At the GGA-PBEsol level, V3Mo3Ge2 (No. 25) (in the V3Cr3Ge2 lattice) shows an electronic density of states near the Fermi level (within about 0.2 eV) of 0.350 states/eV per atom. At the rev-vdW-DF2 level, LuNi3Si2 (No. 191) (ε_biax = +1% in the (0001) plane) shows an electronic density of states near the Fermi level (within about 0.2 eV) of 0.653 states/eV per atom. At the SCAN+rVV10 level, Ta6Mo (I4/mmm) (-4.5% biaxial strain in the (110) plane) shows an electronic density of states near the Fermi level (within about 0.2 eV) of 1.109 states/eV per atom. According to LDA, Ti3Sn (No. 221) (shear strain of +1.12% between the [110] and [001] directions) has an electronic density of states near the Fermi level (within about 0.2 eV) of 1.470 states/eV per atom, a strain energy of 0.613 meV atom⁻¹ and a shear stress of 1.035 GPa.